Simulation summary

r2SCAN run on half-Heusler NiZnSb, interstitial hydrogen (H_i) finished: H–host binding energy for a single guest atom = -0.78 eV, ΔV_rel(H_i) = 5.7 Å3, change in total magnetic moment of the cell on adding one H atom = 0.00 Bohr magnetons
HSE06 run on Ca2PI (R-3m) finished: calculated energy gap = 2.4 eV
r2SCAN run on ordered Hg0.5Cd1.5Ta2O7 (Pmna, #53), (101)-oriented surface finished: specific surface energy = 1.3 J/m^2
r2SCAN run on Au2 Pt3 Ru2 (Pnma, #62) finished: magnetic moment per atom = 0.0 μ_B/atom
r2SCAN run on Ga1 Pt1 (P63/mmc, #194), (21-30)-oriented surface finished: specific surface energy = 1.2 J/m^2
PBEsol run on C7 Re2 W5 (Amm2, #38), neutral missing carbon atom (v_C), under carbon-rich conditions finished: formation enthalpy = 2.6 eV
r2SCAN run on Cr1 N4 Zn3 (Pmn21, #31), (230)-oriented surface, spin-restricted finished: specific surface energy = 1.1 J/m^2
r2SCAN+U+rVV10 run on K1 Ni1 S4 V1 (P42/mnm, #136) finished: shear modulus G = 9 GPa, E = 24 GPa